DFT results

Calculations on FeNiB2 (Pmc21) with DFT (PBEsol) (remark: doubtful) yield a density of electronic states g(E) within roughly 0.2 eV on either side of the Fermi level of 0.228 states/eV per atom.

Calculations on a (110)-oriented surface of B2 AuZn (Pm-3m) (t_film = 11.2 Å) with DFT (PBE) yield a mean nearest-neighbour distance of 2.750 angstrom, a slab thickness between the outermost nuclei of 9.253 angstrom and a minimum interatomic distance of 2.734 angstrom.

With HSE06@PBE, we obtain for an ultrathin sheet of MoW2S6 (Cm) (1-layer slab) a theoretical minimum direct energy gap of 2.215 eV.

Calculations on CoAgCu2 (P4/mmm) with PET-OMat-S (machine-learned potential) yield an E_form of 0.18 eV/atom.

With DFT (r2SCAN), we obtain for Si2CGe (R3m) a density of electronic states g(E) within roughly 0.4 eV on either side of the Fermi level of 0.156 states/eV per atom.

Calculations on a (10-10)-oriented surface of InGaN2 (R-3m) (t_film = 4.6 Å) with DFT-LDA (remark: doubtful: it includes the strain energy of another functional's geometry) yield a surface energy σ of 1.67 J/m^2.

Calculations on a (010)-oriented surface of YNiC2 (Amm2) (t_film = 4.5 Å) with DFT (PBEsol) yield a density of electronic states g(E) within roughly 0.2 eV on either side of the Fermi level of 0.723 states/eV per atom.

With hybrid DFT (HSE06), we obtain for a sheet of TaNbSe2Te2 (remark: doubtful: this k-mesh is coarse for a metal) a workfunction of 5.18 eV.